Relaxed structures from a DFT study of a neutral As atom on P's site in clean GaP(110)

They can include metastable forms and reference structures, such as a clean host or a free molecule. Learned potentials proposed many of the starting structures, and made any amorphous part.

A slab (AsGa54H12P53), relaxed in r2SCAN+rVV10 with the first 24 atoms held:
120
Lattice="11.5332 0 0 0 10.8736 0 0 0 30" pbc="T T F"
H 1.922 3.625 6
H 5.767 3.625 6
H 9.611 3.625 6
H 1.922 9.062 6
H 5.767 9.062 6
H 9.611 9.062 6
H 0 0.534 6.114
H 3.844 0.534 6.114
H 7.689 0.534 6.114
H 0 5.97 6.114
H 3.844 5.97 6.114
H 7.689 5.97 6.114
P 0 1.359 7.282
P 3.844 1.359 7.282
P 7.689 1.359 7.282
Ga 1.922 2.718 7.282
Ga 5.767 2.718 7.282
Ga 9.611 2.718 7.282
P 0 6.796 7.282
P 3.844 6.796 7.282
P 7.689 6.796 7.282
Ga 1.922 8.155 7.282
Ga 5.767 8.155 7.282
Ga 9.611 8.155 7.282
P 1.922 4.008 9.223
P 5.767 4.008 9.223
P 9.611 4.008 9.222
Ga 0 5.367 9.168
Ga 3.844 5.367 9.168
Ga 7.689 5.367 9.168
P 1.922 9.445 9.223
P 5.767 9.445 9.223
P 9.611 9.445 9.223
Ga 0 10.804 9.168
Ga 3.844 10.804 9.168
Ga 7.689 10.804 9.168
P 0 1.286 11.102
P 3.844 1.286 11.103
P 7.689 1.286 11.102
Ga 1.922 2.646 11.132
Ga 5.766 2.646 11.132
Ga 9.611 2.646 11.132
P 0 6.723 11.102
P 3.844 6.723 11.102
P 7.689 6.723 11.102
Ga 1.922 8.083 11.132
Ga 5.766 8.083 11.132
Ga 9.611 8.083 11.132
P 1.922 4.007 13.046
P 5.766 4.007 13.046
P 9.611 4.007 13.045
Ga 0 5.366 13.032
Ga 3.844 5.366 13.032
Ga 7.689 5.366 13.032
P 1.922 9.443 13.046
P 5.766 9.444 13.046
P 9.611 9.444 13.046
Ga 0 10.802 13.032
Ga 3.844 10.803 13.034
Ga 7.689 10.802 13.032
P 0 1.286 14.96
P 3.844 1.286 14.963
P 7.688 1.286 14.96
Ga 1.922 2.645 14.962
Ga 5.766 2.645 14.962
Ga 9.611 2.644 14.96
P 0 6.723 14.96
P 3.844 6.723 14.961
P 7.688 6.723 14.96
Ga 1.923 8.082 14.962
Ga 5.766 8.082 14.962
Ga 9.611 8.082 14.961
P 1.922 4.009 16.878
P 5.766 4.009 16.878
P 9.611 4.009 16.875
Ga 0 5.369 16.891
Ga 3.844 5.37 16.894
Ga 7.689 5.369 16.891
P 1.923 9.447 16.878
P 5.766 9.447 16.878
P 9.611 9.448 16.875
Ga 0 10.807 16.893
Ga 3.844 10.807 16.898
Ga 7.688 10.807 16.893
P -0.001 1.276 18.828
P 3.844 1.279 18.835
P 7.69 1.276 18.828
Ga 1.92 2.645 18.787
Ga 5.768 2.645 18.787
Ga 9.611 2.646 18.783
P 3.844 6.711 18.83
P 7.69 6.714 18.824
P 11.532 6.714 18.824
Ga 1.921 8.08 18.785
Ga 5.767 8.08 18.785
Ga 9.611 8.084 18.783
P 1.919 4.023 20.717
P 5.77 4.023 20.717
P 9.611 4.025 20.714
P 1.92 9.458 20.715
P 5.769 9.458 20.715
P 9.611 9.459 20.716
Ga -0.001 5.387 20.804
Ga 3.845 5.381 20.812
Ga 7.69 5.387 20.804
Ga -0.001 10.822 20.809
Ga 3.845 10.816 20.809
Ga 7.69 10.822 20.809
Ga 9.611 2.278 22.235
Ga 1.922 7.712 22.241
Ga 5.767 7.712 22.241
Ga 9.611 7.713 22.241
Ga 1.889 2.298 22.265
Ga 5.799 2.298 22.265
P 7.705 1.143 22.859
P 11.517 1.143 22.859
P 0 6.581 22.854
P 3.844 6.583 22.858
P 7.689 6.581 22.854
As 3.844 1.112 22.991

A slab (AsGa54H12P53), relaxed in r2SCAN+rVV10 with the first 24 atoms held:
120
Lattice="11.5332 0 0 0 10.8736 0 0 0 30" pbc="T T F"
H 1.922 3.625 6
H 5.767 3.625 6
H 9.611 3.625 6
H 1.922 9.062 6
H 5.767 9.062 6
H 9.611 9.062 6
H 0 0.534 6.114
H 3.844 0.534 6.114
H 7.689 0.534 6.114
H 0 5.97 6.114
H 3.844 5.97 6.114
H 7.689 5.97 6.114
P 0 1.359 7.282
P 3.844 1.359 7.282
P 7.689 1.359 7.282
Ga 1.922 2.718 7.282
Ga 5.767 2.718 7.282
Ga 9.611 2.718 7.282
P 0 6.796 7.282
P 3.844 6.796 7.282
P 7.689 6.796 7.282
Ga 1.922 8.155 7.282
Ga 5.767 8.155 7.282
Ga 9.611 8.155 7.282
P 1.922 4.008 9.223
P 5.767 4.008 9.222
P 9.611 4.008 9.223
Ga 0 5.367 9.168
Ga 3.844 5.367 9.168
Ga 7.689 5.367 9.168
P 1.922 9.445 9.222
P 5.767 9.445 9.223
P 9.611 9.445 9.222
Ga 0 10.804 9.168
Ga 3.844 10.804 9.168
Ga 7.689 10.803 9.168
P 0 1.286 11.102
P 3.845 1.286 11.102
P 7.689 1.286 11.102
Ga 1.923 2.646 11.132
Ga 5.767 2.646 11.131
Ga 9.61 2.646 11.132
P 0 6.722 11.102
P 3.844 6.723 11.103
P 7.689 6.723 11.103
Ga 1.922 8.082 11.131
Ga 5.767 8.083 11.132
Ga 9.611 8.083 11.131
P 1.923 4.006 13.047
P 5.767 4.007 13.043
P 9.61 4.006 13.047
Ga 0 5.364 13.032
Ga 3.845 5.366 13.034
Ga 7.688 5.366 13.034
P 1.922 9.443 13.045
P 5.766 9.443 13.047
P 9.611 9.443 13.045
Ga 0 10.802 13.032
Ga 3.844 10.802 13.032
Ga 7.689 10.802 13.032
P 0 1.289 14.958
P 3.845 1.285 14.961
P 7.688 1.285 14.961
Ga 1.924 2.645 14.963
Ga 5.766 2.646 14.959
Ga 9.609 2.645 14.963
P 0 6.719 14.96
P 3.844 6.722 14.964
P 7.689 6.722 14.964
Ga 1.92 8.079 14.959
Ga 5.767 8.081 14.964
Ga 9.613 8.079 14.959
P 1.923 4.01 16.879
P 5.766 4.008 16.874
P 9.61 4.01 16.879
Ga 0 5.368 16.895
Ga 3.844 5.368 16.899
Ga 7.689 5.368 16.899
P 1.916 9.446 16.87
P 5.767 9.445 16.879
P 9.617 9.446 16.87
Ga 0 10.813 16.89
Ga 3.84 10.8 16.891
Ga 7.693 10.8 16.891
P 0 1.284 18.827
P 3.837 1.267 18.826
P 7.696 1.267 18.826
Ga 5.767 2.615 18.76
Ga 1.924 2.65 18.791
Ga 9.609 2.65 18.791
P 0 6.707 18.832
P 3.837 6.72 18.83
P 7.696 6.72 18.83
Ga 1.915 8.083 18.778
Ga 5.767 8.08 18.788
Ga 9.618 8.083 18.778
P 1.916 4.02 20.732
P 9.617 4.02 20.732
P 1.916 9.46 20.707
P 5.767 9.458 20.716
P 9.617 9.46 20.707
As 5.767 4.017 20.763
Ga 0 5.382 20.821
Ga 3.797 5.427 20.832
Ga 7.736 5.427 20.832
Ga 0 10.827 20.804
Ga 3.84 10.813 20.807
Ga 7.693 10.813 20.807
Ga 5.766 2.199 22.322
Ga 1.925 2.267 22.256
Ga 9.608 2.267 22.256
Ga 1.914 7.736 22.256
Ga 5.767 7.724 22.256
Ga 9.619 7.736 22.256
P 0 1.136 22.86
P 3.818 1.091 22.882
P 7.715 1.091 22.882
P 0 6.59 22.864
P 3.833 6.614 22.884
P 7.7 6.614 22.884

A slab (AsGa54H12P53), relaxed in r2SCAN+rVV10 with the first 24 atoms held:
120
Lattice="11.5332 0 0 0 10.8736 0 0 0 30" pbc="T T F"
H 1.922 3.625 6
H 5.767 3.625 6
H 9.611 3.625 6
H 1.922 9.062 6
H 5.767 9.062 6
H 9.611 9.062 6
H 0 0.534 6.114
H 3.844 0.534 6.114
H 7.689 0.534 6.114
H 0 5.97 6.114
H 3.844 5.97 6.114
H 7.689 5.97 6.114
P 0 1.359 7.282
P 3.844 1.359 7.282
P 7.689 1.359 7.282
Ga 1.922 2.718 7.282
Ga 5.767 2.718 7.282
Ga 9.611 2.718 7.282
P 0 6.796 7.282
P 3.844 6.796 7.282
P 7.689 6.796 7.282
Ga 1.922 8.155 7.282
Ga 5.767 8.155 7.282
Ga 9.611 8.155 7.282
P 1.922 4.009 9.223
P 5.767 4.009 9.223
P 9.611 4.008 9.223
Ga 0 5.367 9.168
Ga 3.844 5.367 9.168
Ga 7.689 5.367 9.168
P 1.922 9.444 9.223
P 5.767 9.444 9.223
P 9.611 9.445 9.223
Ga 0 10.803 9.168
Ga 3.844 10.803 9.165
Ga 7.688 10.803 9.168
P 0.001 1.286 11.102
P 3.844 1.287 11.097
P 7.688 1.286 11.102
Ga 1.922 2.647 11.132
Ga 5.767 2.647 11.132
Ga 9.611 2.644 11.131
P -0.001 6.723 11.103
P 3.844 6.723 11.104
P 7.689 6.723 11.103
Ga 1.922 8.082 11.133
Ga 5.767 8.082 11.133
Ga 9.611 8.083 11.133
P 1.922 4.006 13.048
P 5.767 4.006 13.048
P 9.611 4.002 13.046
Ga 3.844 5.364 13.034
Ga 7.691 5.363 13.031
Ga 11.531 5.363 13.031
P 1.922 9.443 13.047
P 5.766 9.443 13.047
P 9.611 9.448 13.045
Ga 0.001 10.804 13.033
Ga 3.844 10.803 13.024
Ga 7.688 10.804 13.033
P 0 1.286 14.963
P 3.844 1.286 14.95
P 7.689 1.286 14.964
Ga 1.921 2.645 14.967
Ga 5.768 2.645 14.967
Ga 9.611 2.647 14.967
P 3.844 6.721 14.962
P 7.696 6.722 14.957
P 11.526 6.722 14.957
Ga 1.917 8.074 14.96
Ga 5.772 8.074 14.96
Ga 9.611 8.088 14.961
P 1.915 4.021 16.875
P 5.774 4.021 16.875
P 9.611 4.011 16.883
Ga 3.844 5.372 16.899
Ga 7.694 5.379 16.894
Ga 11.528 5.379 16.894
P 1.914 9.433 16.875
P 5.775 9.433 16.875
P 9.611 9.447 16.881
Ga 0.001 10.807 16.896
Ga 3.844 10.771 16.851
Ga 7.688 10.807 16.896
As 3.844 1.265 18.849
P 7.698 1.273 18.835
P 11.524 1.273 18.835
Ga 9.611 2.643 18.79
Ga 1.876 2.68 18.794
Ga 5.813 2.679 18.794
P -0.001 6.715 18.838
P 3.844 6.713 18.836
P 7.689 6.715 18.838
Ga 1.924 8.083 18.796
Ga 5.765 8.083 18.796
Ga 9.611 8.084 18.792
P 1.914 4.033 20.735
P 5.775 4.033 20.735
P 9.611 4.022 20.723
P 1.915 9.443 20.744
P 5.774 9.443 20.744
P 9.611 9.458 20.727
Ga 3.845 5.384 20.816
Ga 7.696 5.391 20.826
Ga 11.526 5.391 20.826
Ga 0.001 10.82 20.82
Ga 7.688 10.82 20.82
Ga 3.845 10.782 20.896
Ga 9.611 2.276 22.25
Ga 1.923 2.278 22.255
Ga 5.766 2.277 22.255
Ga 1.913 7.694 22.265
Ga 5.776 7.694 22.265
Ga 9.611 7.718 22.262
P 0 1.145 22.865
P 7.689 1.145 22.865
P 3.844 1.162 22.907
P 3.844 6.57 22.87
P 7.7 6.573 22.882
P 11.522 6.573 22.882

A slab (AsGa54H12P53), relaxed in r2SCAN+rVV10 with the first 24 atoms held:
120
Lattice="11.5332 0 0 0 10.8736 0 0 0 30" pbc="T T F"
H 1.922 3.625 6
H 5.767 3.625 6
H 9.611 3.625 6
H 1.922 9.062 6
H 5.767 9.062 6
H 9.611 9.062 6
H 0 0.534 6.114
H 3.844 0.534 6.114
H 7.689 0.534 6.114
H 0 5.97 6.114
H 3.844 5.97 6.114
H 7.689 5.97 6.114
P 0 1.359 7.282
P 3.844 1.359 7.282
P 7.689 1.359 7.282
Ga 1.922 2.718 7.282
Ga 5.767 2.718 7.282
Ga 9.611 2.718 7.282
P 0 6.796 7.282
P 3.844 6.796 7.282
P 7.689 6.796 7.282
Ga 1.922 8.155 7.282
Ga 5.767 8.155 7.282
Ga 9.611 8.155 7.282
P 1.923 4.008 9.223
P 5.767 4.01 9.219
P 9.61 4.008 9.223
Ga 0 5.365 9.167
Ga 3.844 5.368 9.168
Ga 7.689 5.368 9.168
P 1.922 9.444 9.223
P 5.767 9.444 9.224
P 9.611 9.444 9.223
Ga 0 10.804 9.168
Ga 3.844 10.803 9.168
Ga 7.689 10.803 9.168
P 0 1.291 11.101
P 3.844 1.286 11.103
P 7.689 1.286 11.103
Ga 1.923 2.648 11.133
Ga 5.767 2.647 11.124
Ga 9.61 2.648 11.133
P 0 6.719 11.103
P 3.844 6.722 11.105
P 7.689 6.723 11.105
Ga 1.92 8.08 11.131
Ga 5.767 8.082 11.134
Ga 9.613 8.08 11.131
P 1.922 4.007 13.05
P 5.767 4.007 13.036
P 9.611 4.007 13.049
Ga 0 5.367 13.037
Ga 3.843 5.366 13.037
Ga 7.69 5.366 13.037
P 1.915 9.444 13.042
P 5.766 9.443 13.048
P 9.618 9.444 13.042
Ga 0 10.81 13.032
Ga 3.839 10.795 13.029
Ga 7.694 10.795 13.029
Ga 5.766 2.608 14.919
P 0 1.288 14.966
P 3.836 1.272 14.958
P 7.697 1.272 14.958
Ga 1.923 2.647 14.966
Ga 9.61 2.647 14.966
P 0 6.724 14.967
P 3.836 6.736 14.959
P 7.697 6.736 14.959
Ga 1.916 8.092 14.963
Ga 5.767 8.085 14.969
Ga 9.617 8.092 14.963
P 1.913 4.008 16.885
As 5.767 4.008 16.888
P 9.62 4.008 16.885
Ga 0 5.369 16.902
Ga 3.797 5.408 16.903
Ga 7.737 5.408 16.903
P 1.92 9.448 16.886
P 5.767 9.447 16.886
P 9.613 9.448 16.886
Ga 0 10.811 16.902
Ga 3.844 10.806 16.903
Ga 7.689 10.806 16.903
P 0 1.277 18.841
Ga 1.923 2.645 18.797
Ga 9.61 2.645 18.797
P 0 6.714 18.838
P 3.836 6.726 18.848
P 7.697 6.726 18.848
Ga 1.916 8.092 18.804
Ga 5.767 8.085 18.797
Ga 9.617 8.092 18.804
P 3.835 1.261 18.851
P 7.698 1.261 18.851
Ga 5.767 2.608 18.852
P 1.923 4.022 20.729
P 9.611 4.022 20.729
P 1.914 9.456 20.742
P 5.767 9.457 20.734
P 9.619 9.456 20.742
P 5.767 4.021 20.755
Ga 0 5.383 20.818
Ga 3.843 5.384 20.822
Ga 7.69 5.384 20.822
Ga 0 10.827 20.828
Ga 3.838 10.81 20.832
Ga 7.695 10.81 20.832
Ga 1.923 2.278 22.259
Ga 5.766 2.273 22.275
Ga 9.61 2.278 22.259
Ga 1.918 7.705 22.262
Ga 5.767 7.709 22.257
Ga 9.615 7.705 22.261
P 3.841 1.141 22.876
P 7.692 1.141 22.876
P 0 1.151 22.875
P 0 6.567 22.874
P 3.844 6.578 22.872
P 7.689 6.578 22.872

A slab (AsGa54H12P53), relaxed in r2SCAN+rVV10 with the first 24 atoms held:
120
Lattice="11.5332 0 0 0 10.8736 0 0 0 30" pbc="T T F"
H 1.922 3.625 6
H 5.767 3.625 6
H 9.611 3.625 6
H 1.922 9.062 6
H 5.767 9.062 6
H 9.611 9.062 6
H 0 0.534 6.114
H 3.844 0.534 6.114
H 7.689 0.534 6.114
H 0 5.97 6.114
H 3.844 5.97 6.114
H 7.689 5.97 6.114
P 0 1.359 7.282
P 3.844 1.359 7.282
P 7.689 1.359 7.282
Ga 1.922 2.718 7.282
Ga 5.767 2.718 7.282
Ga 9.611 2.718 7.282
P 0 6.796 7.282
P 3.844 6.796 7.282
P 7.689 6.796 7.282
Ga 1.922 8.155 7.282
Ga 5.767 8.155 7.282
Ga 9.611 8.155 7.282
P 1.921 4.008 9.225
P 5.767 4.01 9.216
P 9.612 4.008 9.225
Ga 0 5.37 9.171
Ga 3.842 5.368 9.171
Ga 7.691 5.368 9.171
P 1.916 9.446 9.22
P 5.767 9.444 9.224
P 9.617 9.446 9.22
Ga 0 10.81 9.169
Ga 3.839 10.798 9.165
Ga 7.694 10.798 9.165
P 0 1.289 11.108
P 3.836 1.274 11.1
P 7.697 1.274 11.1
Ga 1.923 2.649 11.136
Ga 5.767 2.611 11.092
Ga 9.61 2.649 11.136
P 0 6.724 11.109
P 3.836 6.736 11.1
P 7.697 6.737 11.1
Ga 1.916 8.093 11.133
Ga 5.767 8.086 11.137
Ga 9.617 8.093 11.133
Ga 0 5.366 13.041
Ga 3.797 5.405 13.041
Ga 7.737 5.405 13.041
Ga 0 10.807 13.041
Ga 3.844 10.802 13.041
Ga 7.689 10.802 13.041
P 1.913 4.006 13.055
As 5.767 4.007 13.06
P 9.62 4.006 13.055
P 1.92 9.445 13.056
P 5.766 9.444 13.054
P 9.613 9.445 13.056
P 0 1.287 14.973
P 3.836 1.272 14.982
P 7.697 1.272 14.982
Ga 1.923 2.647 14.976
Ga 5.766 2.608 15.028
Ga 9.61 2.646 14.975
P 0 6.724 14.972
P 3.836 6.736 14.981
P 7.697 6.736 14.981
Ga 1.916 8.092 14.981
Ga 5.767 8.085 14.973
Ga 9.617 8.092 14.98
P 1.922 4.01 16.891
P 5.767 4.009 16.91
P 9.611 4.009 16.891
Ga 0 5.37 16.906
Ga 3.843 5.37 16.907
Ga 7.69 5.369 16.907
P 1.915 9.446 16.9
P 5.767 9.445 16.893
P 9.618 9.446 16.9
Ga 0 10.814 16.912
Ga 3.839 10.798 16.915
Ga 7.694 10.798 16.915
P 0 1.28 18.846
P 3.844 1.275 18.846
P 7.689 1.275 18.846
Ga 1.924 2.646 18.802
Ga 5.767 2.645 18.817
Ga 9.61 2.646 18.802
P 0 6.706 18.846
P 3.844 6.71 18.844
P 7.689 6.71 18.845
Ga 1.92 8.077 18.804
Ga 5.767 8.079 18.8
Ga 9.614 8.077 18.804
P 1.924 4.02 20.736
P 5.767 4.021 20.748
P 9.61 4.02 20.736
P 1.921 9.457 20.735
P 5.767 9.457 20.732
P 9.612 9.457 20.735
Ga 0 5.379 20.827
Ga 3.844 5.383 20.828
Ga 7.689 5.383 20.828
Ga 0 10.82 20.825
Ga 3.844 10.818 20.826
Ga 7.69 10.818 20.826
Ga 1.923 2.272 22.261
Ga 5.766 2.27 22.268
Ga 9.61 2.272 22.261
Ga 1.921 7.711 22.261
Ga 5.767 7.712 22.259
Ga 9.612 7.711 22.261
P 0 1.141 22.874
P 3.843 1.138 22.876
P 7.69 1.138 22.876
P 0 6.578 22.874
P 3.844 6.581 22.875
P 7.689 6.581 22.875
